DFT results

Within r2SCAN, an O atom (bonded to 2 In and 1 Ga; 3.45 Å from the defect) at an O vacancy (charge 0; the missing O was bonded to 3 Ga; nearest metals Ga at 1.7 Å, Ga at 1.9 Å, Ga at 2.4 Å, Ga at 2.8 Å and Zn at 3.3 Å) in melt-quenched amorphous InGaZnO4 (quench rate 3 K/ps) (remark: such values missed their lab check; a learned potential made the glass) is found to have a ¹⁷O NMR quadrupolar coupling parameter C_Q of -4.89 MHz and an asymmetry ηQ of the quadrupole coupling tensor of 0.69.